the aqueous cleavage of the Al-O bond of Al(OH)2(H2O)-OAl(OH)2(H2O) (a cluster model of Al2O3) by HBr (3 further explicit waters, etchant at 1 mol/L, its parts already together, direct path with no adduct) was studied in r²SCAN-D4/SMD//B3LYP-D4 (remark: this method missed its lab check; the metal has fewer neighbors than in many solids, so may react far more easily than its film; the metal may hold too few waters; ωB97M-V's barriers on metals are below measured ones; forms with a further bridge, which can be much lower, were left out), where its overall free-energy barrier ΔG‡ (25 °C, largest climb from the reactants or any earlier minimum) equals 62.5 kJ mol⁻¹ and its per-bond log10 TST rate (rate in s⁻¹) for 1 M preassociated etchant at T = 25 °C equals 1.8.
the Si-H bond of SiF3-H oxidized by aqueous H2O2 in the presence of F⁻ (3 more explicit waters, c(etchant) = 1 mol/L, etchant preassembled, oxidation in multiple steps) was studied in LC-ωPBE-D3(BJ)/SMD//B3LYP-D4 (remark: this method missed its lab check), where its Gibbs free energy barrier at 25 °C (largest rise from the reactants or any preceding minimum, including off-path minima) equals 92.1 kJ mol⁻¹ and its per-bond log10 TST rate (rate in s⁻¹) for 1 M preassociated etchant at T = 25 °C equals -3.3.